{"compound": "wurtzite BeO", "system": "Be-site W", "method": "DD-RSH-CAM", "shortest W–O bond length, q = +4 [angstrom]": 1.77, "off-center displacement of W (charge state +4) [angstrom]": 0.23, "shortest W–O bond length, q = +3 [angstrom]": 1.77, "off-center displacement of W (charge state +3) [angstrom]": 0.29, "shortest W–O bond length, q = +2 [angstrom]": 1.87, "off-center displacement of W (charge state +2) [angstrom]": 0.26}
{"compound": "hafnon (HfSiO₄)", "system": "W at an interstitial site", "method": "r²SCAN", "remark": "this charge state isn't settled", "shortest W–O bond length, q = +4 [angstrom]": 1.78}
{"compound": "HfZrO₄", "space_group": "P1̄, no. 2", "system": "W at an interstitial site, ordered alloy", "method": "r²SCAN", "shortest W–O bond length, q = -2 [angstrom]": 2.10}
{"compound": "MgZnO₂", "space_group": "Pmc2₁, no. 26", "system": "W at an interstitial site, ordered alloy", "method": "r²SCAN", "remark": "this charge state isn't settled", "shortest W–O bond length, q = +6 [angstrom]": 1.90, "shortest W–O bond length, q = +5 [angstrom]": 1.90, "shortest W–O bond length, q = +4 [angstrom]": 1.86, "shortest W–O bond length, q = +3 [angstrom]": 1.87, "shortest W–O bond length, q = +2 [angstrom]": 2.08, "shortest W–O bond length, q = +1 [angstrom]": 1.78}